InGaZnO4 (P2/m), Pt-for-Ga substitution (Pt_Ga), cation-ordered structure, total magnetic moment 1 μB for q = +2 and 0 μB for q = +1 / r²SCAN (remark: one charge would lose its carrier to a band; such barriers missed their lab check, and real ones can be far lower) / height of the crossing point above the initial-state minimum in the configuration coordinate diagram, electron capture at q = +2: 0.40 eV / height of the crossing point above the initial-state minimum in the configuration coordinate diagram, hole capture at q = +1: 0.28 eV
4H-SiC, interstitial Ag (Ag_i), net spin moment: 1 μB for charge 0, 0 μB for charge -1, metastable defect configuration for charge 0 / HSE06 (remark: one charge is never the lowest (negative U); such barriers missed their lab check, and real ones can be far lower) / height of the crossing point above the initial-state minimum in the configuration coordinate diagram, electron capture at q = 0: 0.36 eV / activation barrier for capture of an electron at charge 0, Marcus model: 0.25 eV / hole capture barrier from Marcus theory (initial charge state -1): 1.67 eV
monoclinic HfO2 (P21/c), P on Hf's site, net spin 0 μB at charge +1 and 1 μB at charge 0, in a metastable form at charge 0 / r²SCAN (remark: one charge is never the lowest (negative U); the host also self-traps holes; such barriers missed their lab check, and real ones can be far lower) / height of the crossing point above the initial-state minimum in the configuration coordinate diagram, hole capture at q = 0: 2.16 eV
β-Si3N4, Re-for-Si substitution (Re_Si), spin-polarized, total moment 1 μB at charge state -2 and 0 μB at charge state -3 / HISS (remark: one charge is never the lowest (negative U); such barriers missed their lab check, and real ones can be far lower) / height of the crossing point above the initial-state minimum in the configuration coordinate diagram, electron capture at q = -2: 1.15 eV / activation barrier for capture of an electron at charge -2, Marcus model: 0.50 eV
wurtzite ZnO (P63mc), vacancy of O, net spin 1 μB at charge +1 and 0 μB at charge 0 / r²SCAN (remark: one charge is never the lowest (negative U); such barriers missed their lab check, and real ones can be far lower) / height of the crossing point above the initial-state minimum in the configuration coordinate diagram, electron capture at q = +1: 0.01 eV
monoclinic Ga2O3, As-for-O substitution (As_O), 4-fold Ga-coordinated O site, mean distance 2.01 Å, total magnetic moment 0 μB for q = +3 and 1 μB for q = +2, metastable configuration for q = +2 / HSE06 (remark: it has rearranged away from the named sites; one charge is never the lowest (negative U); the host also self-traps holes; such barriers missed their lab check, and real ones can be far lower) / height of the crossing point above the initial-state minimum in the configuration coordinate diagram, hole capture at q = +2: 0.51 eV
quartz (SiO2) (P3_221), Cr-for-Si substitution (Cr_Si), spin-polarized, total moment 2 μB at charge state 0 and 3 μB at charge state -1 / HSE06 (remark: from an extrapolated curve; such barriers missed their lab check, and real ones can be far lower) / height of the crossing point above the initial-state minimum in the configuration coordinate diagram, electron capture at q = 0: 0.40 eV
GaN, K-for-Ga substitution (K_Ga), spin-polarized, total moment 2 μB at charge state 0 and 1 μB at charge state -1 / HISS (remark: the spin is unsure; from an extrapolated curve; such barriers missed their lab check, and real ones can be far lower) / height of the crossing point above the initial-state minimum in the configuration coordinate diagram, electron capture at q = 0: 1.00 eV / height of the crossing point above the initial-state minimum in the configuration coordinate diagram, hole capture at q = -1: 0.28 eV
diamond cubic Si (Fd-3m), S on Si's site next to interstitial H, net spin 0 μB at charge +1 and 1 μB at charge 0 / HSE06 (remark: depends on the cell's size; from an extrapolated curve; such barriers missed their lab check, and real ones can be far lower) / height of the crossing point above the initial-state minimum in the configuration coordinate diagram, electron capture at q = +1: 0.00 eV
Ge, substitutional Hg atom (Hg_Ge), spin-polarized, total moment 1 μB at charge state -1 and 0 μB at charge state -2 / HISS (remark: such barriers missed their lab check, and real ones can be far lower) / height of the crossing point above the initial-state minimum in the configuration coordinate diagram, electron capture at q = -1: 0.70 eV / activation barrier for capture of an electron at charge -1, Marcus model: 1.04 eV / hole capture barrier from Marcus theory (initial charge state -2): 0.33 eV